Computed values

MgAu3Zn (P21/m) was studied in r2SCAN, where its 5d-projected electron count per Au site in the occupied bands equals 9.8, its occupied Au 5d band center relative to the Fermi level equals -4.85 eV, its 3d-projected electron count per Zn site in the occupied bands equals 10 and its occupied Zn 3d band center relative to the Fermi level equals -7.71 eV.
Within r²SCAN+rVV10, AgSnTe3Y (Cmcm) is found to have a 4d-projected electron count per Ag site in the occupied bands of 9.8, a mean energy of the filled silver 4d states measured from the valence band edge of -4.58 eV, a 4d-projected electron count per Y site in the occupied bands of 1.9, a 5s-projected electron count per Sn site in the occupied bands of 1.9, a mean energy of the filled tin 5s states measured from the valence band edge of -6.30 eV and a 5p-projected electron count per Sn site in the occupied bands of 1.7.
BaGe2Sr (Pmc2_1) was studied in r2SCAN, where its 5p-projected electron count per Ba site in the occupied bands equals 6.0, its occupied Ba 5p band center relative to the Fermi level equals -14.04 eV, its 4s-projected electron count per Ge site in the occupied bands equals 1.6, its occupied Ge 4s band center relative to the Fermi level equals -8.27 eV, its 4p-projected electron count per Ge site in the occupied bands equals 3.5 and its occupied Ge 4p band center relative to the Fermi level equals -2.22 eV.
YCuMgSe3 (Cmcm) was studied in r2SCAN, where its 4d-projected electron count per Y site in the occupied bands equals 1.9, its 3d-projected electron count per Cu site in the occupied bands equals 9.7, its mean energy of the filled copper 3d states measured from the valence band edge equals -2.20 eV, its 4p-projected electron count per Se site in the occupied bands equals 4.9 and its mean energy of the filled selenium 4p states measured from the valence band edge equals -3.13 eV.